Simulation summary

With r2SCAN ΔSCF on r2SCAN+rVV10 geometries, we obtain for a surface Zn atom (bonded to 3 O, and to N of the adsorbate; 1.1 Å below the adsorbate-free surface's top heavy atom) beside reacted ZrCp(NMe2)3 (split into C9H17N2Zr (on O and Zn) and C2H6N (on Ga)) on bare, unpassivated amorphous InGaZnO4 (0.86 nm⁻² coverage) (remark: its lab check passed, but had no case like this; one small patch, and a learned potential made the glass; other products may be lower) a zinc 2p3/2 core-electron binding energy shift (ΔCEBE) from the same level in the substrate of 0.33 eV, an initial-state part of BE(Zn 2p3/2) − BE(substrate Zn 2p3/2) of 0.48 eV and a final-state contribution to the Zn 2p3/2 core-level shift relative to the substrate peak of -0.15 eV.

Calculations on a surface Zn atom (bonded to 3 O, and to N of the adsorbate; 0.1 Å above the adsorbate-free surface's top heavy atom) beside the adsorbed product of the step SiMe3(NMe2) → SiMe3* + NMe2* on bare wurtzite ZnO(10-10) (coverage 0.75 per nm²) with PBEsol ΔSCF on r2SCAN+rVV10 geometries (remark: its lab check passed, but had no case like this; the product may have lower forms) yield a zinc 2p3/2 core-electron binding energy shift (ΔCEBE) from the same level in the substrate of -0.06 eV.